First-principles data

formula & space group & system & theory & defect formation enthalpy ΔHf [eV] \\
\hline
TaRu3 & C2/m & neutral Ru vacancy (site 3 of 3), 32-atom cell, Ta-rich & DFT (r2SCAN) & 2.44 \\